Computed values

## bare bixbyite In2O3(111), C atom (bonded to O and 2 C, and to O of the surface) of intact adsorbed acetylacetone (enol), coverage 0.56 per nm²
PBEsol ΔSCF on r2SCAN+rVV10 geometries results
remark: not checked against measurements; at best metastable, as a reacted form is lower
C 1s XPS chemical shift with respect to the C atom of gaseous acetylacetone that is bonded to O and 2 C and lies 1.31, 1.38 and 1.49 Å from its non-hydrogen neighbours: -0.02 eV

## bare Cu(111) surface, C atom (bonded to O and Co, and to Cu of the surface; one of 4 alike) of intact adsorbed Co2(CO)8, surface concentration Γ = 1.14 nm⁻²
PBEsol ΔSCF on r2SCAN+rVV10 geometries results
remark: not checked against measurements; at best metastable, as a reacted form is lower
core-level C 1s binding-energy shift (relative to C bonded to O and Co in gaseous Co2(CO)8, a mean over 6 such atoms, after adding the adsorbate-free surface's work function): -2.88 eV

## hydroxylated monoclinic HfO2(-111), with 2.3 terminal OH and 2.3 bridging OH per nm², C atom (bonded to O and S, and to O of the surface) of intact adsorbed COS, coverage 0.76 per nm²
HSE06 ΔSCF on r2SCAN+rVV10 geometries results
remark: not checked against measurements; at best metastable, as a reacted form is lower; less sure, as electrons probably drifted into a level that the hole pulls down
BE(C 1s) − BE(C 1s of C bonded to O and S in gaseous COS): -1.56 eV

## bare Co(0001), C atom (bonded to 2 H, O and C) of intact adsorbed BuOH, coverage 1.19 per nm²
PBEsol ΔSCF on r2SCAN+rVV10 geometries results
remark: not checked against measurements
core-level C 1s binding-energy shift (relative to C bonded to 2 H, O and C in gaseous BuOH, after adding the adsorbate-free surface's work function): -0.65 eV

## pristine monoclinic ZrO$_2$($\bar{1}$11), C atom (in C3H8N; bonded to 3 H and N) of the adsorbed product of the step Hf(NEtMe)4 → Hf(NEtMe)3* + NEtMe*, surface concentration Γ = 0.75 nm⁻²
HSE06 ΔSCF on r2SCAN+rVV10 geometries results
remark: not checked against measurements; the product may have lower forms
C 1s CLS referenced to C bonded to 3 H and N in free Hf(NMeEt)4, average of 4 like atoms: -0.77 eV

## (111) facet of Y$_2$O$_3$ in the bixbyite structure, hydroxylated to 3.1 bridging OH per nm², C atom (in C2H6Al; bonded to 3 H and Al; C-Al 1.97 Å) of the adsorbed product of the step O-H* + AlMe3 → O-AlMe2* + CH4, surface concentration Γ = 0.52 nm⁻²
r2SCAN ΔSCF on r2SCAN+rVV10 geometries results
remark: not checked against measurements; the product may have lower forms
C 1s core-electron binding energy shift (ΔCEBE) relative to C attached to 3 H and Al in an isolated Al(CH3)3 molecule: -2.48 eV
initial-state shift ΔE$_{init}$(C 1s) relative to C bonded to 3 H and Al in a free AlMe3 molecule: -1.52 eV
final-state relaxation contribution to the C 1s BE shift with respect to the C atom bonded to 3 H and Al in the gas-phase trimethylaluminium molecule: -0.96 eV

## bare amorphous InGaZnO$_4$ substrate, C atom (bonded to H, 2 C and Pt; one of 3 alike) of intact adsorbed Pt(MeCp)Me3, surface concentration Γ = 0.86 nm⁻²
PBEsol ΔSCF on r2SCAN+rVV10 geometries results
remark: not checked against measurements; one small patch, and a learned potential made the glass
core-level C 1s binding-energy shift (relative to C bonded to H, 2 C and Pt in gaseous Pt(MeCp)Me3, a mean over 3 such atoms): 0.56 eV

## bare Ru(0001), C atom (in C6H5S; bonded to H and 2 C) of reacted PhSH (split into C6H5S (on Ru) and H (on Ru)), coverage 0.99 per nm²
PBEsol ΔSCF on r2SCAN+rVV10 geometries results
remark: not checked against measurements; other products may be lower
core-level C 1s binding-energy shift (relative to C bonded to H and 2 C in gaseous PhSH, C-C 1.39 to 1.40 Å, after adding the adsorbate-free surface's work function): -0.56 eV

## β-Si$_3$N$_4$(0001) slab terminated by 6.0 NH$_2$ and 6.0 NH per square nanometer of surface, C atom (in C5CrO5; bonded to O and Cr; one of 5 alike) of the adsorbed product of the step Cr(CO)6 → Cr(CO)5* + CO, surface concentration Γ = 0.67 nm⁻²
PBEsol ΔSCF on r2SCAN+rVV10 geometries results
remark: not checked against measurements; the product may have lower forms; less sure, as electrons probably drifted into a level that the hole pulls down
BE(C 1s) − BE(C 1s of C bonded to O and Cr in gaseous Cr(CO)$_6$): -2.72 eV

## clean C54-TiSi$_2$(001) slab, C atom (in CH3O; bonded to 3 H and O) of reacted SiMe3(OMe) (split into C3H9Si (on Si and Ti) and CH3O (on Ti)), surface concentration Γ = 0.64 nm⁻²
RPBE ΔSCF on r2SCAN+rVV10 geometries results
remark: not checked against measurements; the thin slab distorts; the surface is metastable, as it has a lower form; other products may be lower
core-level C 1s binding-energy shift (relative to C bonded to 3 H and O in gaseous SiMe3(OMe), after adding the adsorbate-free surface's work function): -1.82 eV

## hydroxylated anatase TiO$_2$(001) at a terminal OH coverage of 4.7 nm⁻², C atom (in C6H18N3O3Ti; bonded to 3 H and N; one of 5 alike) of the adsorbed product of the step O-Ti(NMe2)3* + O3 → O-Ti(NMe2)2(NMeCH2-OOOH)* (earlier: Ti(NMe2)4 binds at O-H and loses NMe2 as HNMe2), surface concentration Γ = 0.78 nm⁻²
HSE06 ΔSCF on r2SCAN+rVV10 geometries results
remark: not checked against measurements; the real surface's full reconstruction is left out; the product may have lower forms
shift of the C 1s binding energy relative to C bonded to 3 H and N in gaseous Ti(NMe2)4, mean over 8 alike atoms: 0.14 eV

## amorphous SiO2 with 4.1 OH per nm², C atom (bonded to 3 H and N; one of 4 alike) of intact adsorbed Hf(NEtMe)4, coverage 0.69 per nm²
PBEsol ΔSCF on r2SCAN+rVV10 geometries results
remark: not checked against measurements; one small patch, and a learned potential made the glass; the surface is metastable, as it has a lower form; at best metastable, as a reacted form is lower
C 1s CLS referenced to C bonded to 3 H and N in free Hf(NMeEt)4, average of 4 like atoms: 0.05 eV

## AlN(0001) slab with three F adatoms per four first-layer Al atoms, C atom (in C2H5Zn; bonded to 3 H and C) of reacted ZnEt2 (split into C2H5Zn (on F) and C2H5 (on Al)), surface concentration Γ = 1.00 nm⁻²
r2SCAN ΔSCF on r2SCAN+rVV10 geometries results
remark: not checked against measurements; the slab has an unscreened polarization field; other products may be lower
core-level C 1s binding-energy shift relative to C bonded to 3 H and C in gaseous ZnEt2: -0.96 eV
initial-state part of the C 1s shift (relative to C bonded to 3 H and C in gaseous ZnEt2): -0.16 eV
final-state effect on the C 1s BE shift relative to C bonded to 3 H and C in gaseous ZnEt2: -0.80 eV

## clean Ge(100)-p(2×2) with buckled dimers, C atom (in C6H18HfN3; bonded to 3 H and N; C-N 1.45 Å; one of 2 alike) of the adsorbed product of the step Hf(NMe2)3* → Hf(NMe2)2* + NMe2* (earlier: Hf(NMe2)4 dissociates at its bond to NMe2), surface concentration Γ = 0.78 nm⁻²
HSE06 ΔSCF on r2SCAN+rVV10 geometries results
remark: not checked against measurements; the product may have lower forms
C 1s core-level shift (CLS) vs. C bonded to 3 H and N in gas-phase TDMAH, averaged over 8 such atoms: -0.50 eV

## SiO$_2$ layer on the 4H-SiC(11$\bar{2}$0) surface, C atom (bonded to 2 C at 1.64 to 1.65 Å and 1 Si at 1.82 Å; 0.7 Å from the defect's centre; 1.2 Å into the 4H-SiC from the interface) at a Si vacancy (charge -2; 0.7 Å into the 4H-SiC from the interface) in a stack
HSE06 ΔSCF results
remark: atoms' shifts narrowly missed their lab check; one small model of the interface; atoms move off their sites; not converged with the cell's size
ΔBE(C 1s) vs. the interior average of defect-free 4H-SiC: 0.72 eV

## surface-hydroxylated (0001) α-Al$_2$O$_3$ (areal density of bridging OH = 15.3 nm⁻²), C atom (in C4H13AlNO; bonded to 3 H and N; one of 2 alike) of the adsorbed product of the step O-AlH2(NEtMe2)* + H2O → O-AlH(OH)(NEtMe2)* + H2 (earlier: AlH3(NEtMe2) binds at O-H and loses H as H2), surface concentration Γ = 0.73 nm⁻²
PBEsol ΔSCF on r2SCAN+rVV10 geometries results
remark: not checked against measurements; the product may have lower forms
core-level C 1s binding-energy shift (relative to C bonded to 3 H and N in gaseous AlH3(NEtMe2)): -2.21 eV

## (0001)-oriented wurtzite-phase ZnO, surface-hydroxylated to 5.6 bridging OH groups/nm², C atom (in C4H10Ga; bonded to 2 H, C and Ga; one of 2 alike) of reacted GaEt3 (split into C4H10Ga (on O) and C2H5 (on Zn)), surface concentration Γ = 0.92 nm⁻²
PBEsol ΔSCF on r2SCAN+rVV10 geometries results
remark: not checked against measurements; the slab has an unscreened polarization field; other products may be lower
CLS of C 1s relative to C bonded to 2 H, C and Ga in triethylgallium vapour: -2.61 eV

## 4H-SiC (space group P6$_3$mc), $\mathrm{Ag_{i}}$, 4H polytype, charge +1, atom: C with 4 Si at 1.82 to 2.07 Å and 1 Ag at 2.11 Å, 2.1 Å from the defect
HSE06 ΔSCF on r2SCAN geometries results
remark: such values missed their lab check
C 1s XPS chemical shift vs. the equivalent site in the defect-free crystal: 0.71 eV
C 1s XPS chemical shift vs. the mean of all carbon sites in the defect-free crystal: 0.68 eV

## bare Ta(110), C atom (in C2H4; bonded to H and C, and to 3 Ta of the surface) of reacted GaEt3 (split into C2H5Ga (on Ta), C2H5 (on Ta), C2H4 (on Ta) and H (on Ta)), coverage 0.81 per nm²
RPBE ΔSCF on r2SCAN+rVV10 geometries results
remark: not checked against measurements; other products may be lower
core-level C 1s binding-energy shift (relative to C bonded to 2 H, C and Ga in gaseous GaEt3, after adding the adsorbate-free surface's work function): -1.22 eV

## bare W(110) surface, C atom (in C8H21N2Si; bonded to 2 H, N and C; C-N 1.49 Å, C-C 1.51 Å) of reacted SiH2(NEt2)2 (split into C8H21N2Si (on W) and H (on W)), surface concentration Γ = 0.67 nm⁻²
RPBE ΔSCF on r2SCAN+rVV10 geometries results
remark: not checked against measurements; other products may be lower
core-level C 1s binding-energy shift (relative to C bonded to 2 H, N and C in gaseous SiH2(NEt2)2, after adding the adsorbate-free surface's work function): -0.51 eV

## bare β-Ga2O3(010), C atom (bonded to 3 H and Si; C-Si 1.88 Å) of intact adsorbed SiMe2(NMe2)2, coverage 0.73 per nm²
HSE06 ΔSCF on r2SCAN+rVV10 geometries results
remark: not checked against measurements; the surface is metastable, as it has a lower form; at best metastable, as a reacted form is lower
change in C 1s binding energy from that of C bonded to one Si and 3 H in bis(dimethylamino)dimethylsilane vapour: 1.53 eV

## Si(100)-(2×1), with one H on each dimer atom, C atom (in C8H18N2Ni; bonded to 3 H and C; C-C 1.52 Å; one of 4 alike) of the adsorbed product of the step Si-H* + Ni(iPr-amd)2 → Si-Ni(iPr-amd)* + HiPr-amd (iPr-amd = N,N'-diisopropylacetamidinato), coverage 0.85 per nm²
PBEsol ΔSCF on r2SCAN+rVV10 geometries results
remark: not checked against measurements; the product may have lower forms
C 1s binding energy shift relative to C bonded to 4 H in gas-phase CH$_4$: -1.31 eV

## bare rutile SnO2(110), C atom (in C5H7O2; bonded to O and 2 C; one of 2 alike) of reacted acetylacetone (enol) (split into C5H7O2 (on Sn) and H (on O)), coverage 0.78 per nm²
r2SCAN ΔSCF on r2SCAN+rVV10 geometries results
remark: not checked against measurements; other products may be lower; less sure, as electrons probably drifted into a level that the hole pulls down
ΔBE of C 1s with respect to C bonded to O and 2 C in isolated acetylacetone (C-O 1.25 Å, C-C 1.43 to 1.50 Å): 0.05 eV
final-state (screening) part of the C 1s shift (relative to C bonded to O and 2 C in gaseous Hacac, C-O 1.25 Å, C-C 1.43 to 1.50 Å): -1.54 eV

## clean GaN(10$\bar{1}$0), C atom (in C4H10AlO; bonded to 3 H and Al) of reacted AlMe2(OiPr) (split into C4H10AlO (on Ga and N) and CH3 (on Ga)), surface concentration Γ = 1.01 nm⁻²
r2SCAN ΔSCF on r2SCAN+rVV10 geometries results
remark: not checked against measurements; other products may be lower
ΔBE(C 1s) vs. C bonded to 3 H and Al in AlMe2(OiPr)(g): -0.81 eV
initial-state part of the C 1s shift (relative to C bonded to 3 H and Al in gaseous AlMe2(OiPr)): 0.50 eV
ΔE$_{FS}$(C 1s) relative to C bonded to 3 H and Al in gaseous AlMe2(OiPr): -1.31 eV

## Si$_{0.5}$Ge$_{0.5}$(100) with Si–OH and Ge–H on every dimer, alternating sides along the dimer row, C atom (in C2H5; bonded to 3 H and C) of reacted ZnEt2 (split into C2H5Zn (on Ge and O) and C2H5 (on Si)), surface concentration Γ = 0.82 nm⁻²
r2SCAN ΔSCF on r2SCAN+rVV10 geometries results
remark: not checked against measurements; one random arrangement of the alloy; other products may be lower
core-level C 1s binding-energy shift relative to C bonded to 3 H and C in gaseous ZnEt2: -1.31 eV
initial-state part of the C 1s shift (relative to C bonded to 3 H and C in gaseous ZnEt2): 0.44 eV
final-state effect on the C 1s BE shift relative to C bonded to 3 H and C in gaseous ZnEt2: -1.75 eV

## bare Mo(110) surface, C atom (in C8H20N2Si; bonded to H, N and C, and to 3 Mo of the surface) of reacted SiH2(NEt2)2 (split into C8H21N2Si (on Mo) and H (on Mo)), surface concentration Γ = 0.65 nm⁻²
RPBE ΔSCF on r2SCAN+rVV10 geometries results
remark: not checked against measurements; other products may be lower
core-level C 1s binding-energy shift (relative to C bonded to 2 H, N and C in gaseous SiH2(NEt2)2, after adding the adsorbate-free surface's work function): -1.39 eV

## bare NiSi(010), in the setting Pnma, whose b is the shortest axis, C atom (bonded to H and 2 C, and to Ni of the surface) of intact adsorbed CoCp2, coverage 0.89 per nm²
RPBE ΔSCF on r2SCAN+rVV10 geometries results
remark: not checked against measurements; the thin slab distorts; the surface is metastable, as it has a lower form; partly dissociated, with a bond stretched by over 18%; a bond of the surface opens
XPS chemical shift of C 1s vs. C bonded to 4 H in CH$_4$(g) (adsorbate-free surface work function added): -2.16 eV

## bare Ir(111), C atom (in C14H17Ru; bonded to H, 2 C and Ru; one of 7 alike) of the adsorbed product of the step Ru(EtCp)2 → C14H17Ru* + H* (Ru(EtCp)2 dissociates at a C-H bond of an ethyl's CH3), coverage 0.98 per nm²
r2SCAN ΔSCF on r2SCAN+rVV10 geometries results
remark: not checked against measurements; the product may have lower forms; a charge-transfer final state, so the main line may lie higher
core-level C 1s binding-energy shift (relative to C bonded to H, 2 C and Ru in gaseous Ru(EtCp)2, the lower in binding energy of 2 such, after adding the adsorbate-free surface's work function): 0.48 eV
initial-state part of the C 1s shift (relative to C bonded to H, 2 C and Ru in gaseous Ru(EtCp)2, the lower in binding energy of 2 such, after adding the adsorbate-free surface's work function): 1.97 eV
final-state (screening) part of the C 1s shift (relative to C bonded to H, 2 C and Ru in gaseous Ru(EtCp)2, the lower in binding energy of 2 such, after adding the adsorbate-free surface's work function): -1.49 eV